DFT results

With HSEsol, we obtain for titanium oxide (TiO₂) in P4₂/nmc (fixed ZrO₂ cell) a calculated band-gap energy of 3.07 eV. In the lab, unstrained TiO2 (anatase, I41/amd) shows a band gap of 3.2 eV (bulk).
With GGA-PBEsol, we obtain for tungsten tantalum silicide (WTaSi₂) in Pmc2₁ a calculated band-gap energy of 0.00 eV.
Calculations on scandium aluminum phosphide (ScAlP₂) in P3m1 (fixed GaAlP₂ cell) with rev-vdW-DF2 yield a calculated band-gap energy of 1.47 eV.
Calculations on perovskite KMgF3 in Pm-3m (+3% uniaxial strain along [110]) with GW (G₀W₀@PBE) yield a calculated band-gap energy of 11.21 eV.
With DFT-LDA, we obtain for ordered Cd₀.₅Zn₀.₅Te in P3m1 (under biaxial strain of -1.5% in the (0001) plane) a calculated band-gap energy of 0.77 eV.
Calculations on vanadium niobium nitride (VNb₂N₃) in P-3m1 (fixed TiNb₂N₃ cell) with GGA-PBEsol yield a calculated band-gap energy of 0.00 eV.
Calculations on lithium germanide (Li₃Ge) in Fm-3m with r²SCAN yield a calculated band-gap energy of 0.00 eV.
Calculations on ordered PbZr₀.₅Ti₀.₅O₃ in Pmm2 with HSEsol (remark: doubtful: the result may have an error that comes from the set-up or the analysis) yield a calculated band-gap energy of 3.34 eV.